DFT results

- CsAu3S2 in P-3m1, gap: HSE06, wavelength: 1550, thickness: 500: r²SCAN+rVV10 theoretical Kane energy at the minimum direct band gap 3.63 eV
- Na2Si2S5 in Cmcm, gap: HSE06, wavelength: 589, thickness: 500: DFT (r2SCAN) theoretical Kane energy at the minimum direct band gap 0.29 eV
- Rb2SnO2 in P212121, gap: G0W0, wavelength: 589, thickness: 500: DFT (r2SCAN) theoretical Kane energy at the minimum direct band gap 1.37 eV
- RbNaZn2P2 in P-3m1, gap: HSE06, wavelength: 589, thickness: 500: DFT (r2SCAN) theoretical Kane energy at the minimum direct band gap 5.58 eV